First-principles data

| Formula | Symmetry | System | Method | Work function [eV] |
|---|---|---|---|---|
| RhCu5 | Cmmm | (100) surface, 5.5 Å film | DFT (r2SCAN) | 4.82 |
| rhombohedral Ti2Mo3 | R-3m | (11-20) surface plane, 13.2 Å film | hybrid DFT (HSE06) | 4.73 |
| IrRhZn4Si2 | - | thin (11-20)-oriented layer, about 8 Å thick | v2-sregTM | 4.88 |
| orthorhombic MgTiAu4 | Cmmm | (010) surface plane, 8.6 Å film | DFT-PBEsol | 5.06 |
| monoclinic Ti2V3C4 | C2/m | (001) surface plane, 19.0 Å film | DFT (r2SCAN) | 3.08 |
| trigonal HfZrCTe | P-3m1 | (11-20) surface plane, 7.0 Å film | DFT (r2SCAN) | 3.96 |
| Co4NiIn5 | P4/mmm | (110) surface, 4.4 Å film | DFT (r2SCAN) | 4.30 |
| monoclinic In4Sn5 | C2/m | (010) surface plane, 4.8 Å film | DFT-PBEsol | 4.34 |
| cubic Cs2HgF6 | Fm-3m | (110) surface plane, 9.6 Å film | DFT (r2SCAN) | 7.45 |
| Zr2TiCu | - | thin (110)-oriented layer, about 11 Å thick, with Ag for the outermost Cu | DFT (r2SCAN) | 3.99 |
| orthorhombic Sc6Zn5Si | Cmmm | (010) surface plane, 7.0 Å film | hybrid DFT (HSE06) | 4.03 |
| hexagonal Y6MnSn2 | P-62m | (10-10) surface plane, 7.0 Å film | optB88-vdW | 2.71 |
| monoclinic Mg4CuIn | C2/c | (010) surface plane, 12.4 Å film | hybrid DFT (HSE06) | 3.78 |
| monoclinic TiNb4 | C2/m | (110) surface plane, 13.0 Å film | optB86b-vdW | 4.21 |
| tetragonal Sc5CN4 | I4/m | (001) surface plane, 4.5 Å film | DFT-PBEsol | 3.94 |
| tetragonal BaPd2InAl | P4/nmm | (100) surface plane, 9.1 Å film | WC | 2.97 |
| hexagonal Y3Rh2NiIn3 | P-62m | (10-10) surface plane, 19.3 Å film | DFT (LDA) | 3.12 |
| tetragonal LaNiGe | P4/nmm | (100) surface plane, 4.2 Å film | mBEEF | 2.73 |
| rhombohedral AgCu | R-3m | (11-20) surface plane, 6.9 Å film | DFT-PBEsol | 4.31 |
| tetragonal Ca3Mg2Al | P4/mmm | (110) surface plane, 8.1 Å film | DFT (r2SCAN) | 3.26 |
| tetragonal Ir3CuAl4 | P4/mmm | (110) surface plane, 4.2 Å film | DFT (r2SCAN) | 4.96 |
| trigonal Fe5Si | P-3m1 | (11-20) surface plane, 3.9 Å film | PBEsol+SOC | 4.95 |
| cubic Rb2WBr6 | Fm-3m | (111) surface plane, 17.9 Å film | DFT-PBEsol | 4.17 |
| Ti4Mo3 | - | thin (10-11)-oriented layer, about 11 Å thick ({433} on the underlying cubic axes), with Ta for the outermost Ti | DFT (r2SCAN) | 3.49 |
| Pd5Al6 | C2/m | (110) surface, 11.0 Å film | DFT (r2SCAN) | 4.31 |
| monoclinic Tb2Mo3Si4 | P21/c | (010) surface plane, 3.4 Å film | DFT-PBEsol | 3.37 |
| Mg4Zn3 | P63/m | (0001) surface, 9.2 Å film | optPBE-vdW | 3.96 |
| hexagonal HfAuIn | P-6m2 | (11-20) surface plane, 9.3 Å film | DFT-PBEsol | 4.48 |
| tetragonal Ir8Cu | I4/mmm | (100) surface plane, 16.2 Å film | r2SCAN+SOC | 4.85 |
| Pt8Pd | - | (110) film, about 12 Å thick ({100} on the underlying cubic axes), with Ir for the outermost Pt | DFT (r2SCAN) | 5.83 |
| orthorhombic Zr2Ru3PdSi3 | Amm2 | (010) surface plane, 16.3 Å film | DFT-PBEsol | 3.82 |
| Ir2PtNiAl4 | P4mm | (110) surface, 6.2 Å film | DFT (r2SCAN) | 5.01 |